DFT results

compound & space group & case & method & cell volume per atom [Å³ per atom] \\
\hline
TaNi2Si2 & I4/mmm & - & GGA-PBEsol & 12.6 \\
ordered Hf0.75Ti0.25P & P3m1 & - & r2SCAN+SOC & 17.3 \\
NbInSn & Cmcm & - & HSE12s & 20.5 \\
TiRhPt & Imm2 & - & r²SCAN & 14.9 \\
BeZn3Te4 & P-43m & +3% biaxial strain in the (001) plane & BLYP+D3(BJ)-ATM & 27.1 \\
BeOsSn & I4mm & - & N12 & 14.2 \\
ordered PbGe0.6Si0.4 & R3m & - & GGA-PBEsol & 27.6 \\
CuSbSe & Pmn21 & - & PET-OMat-S (machine-learned potential) & 21.6 \\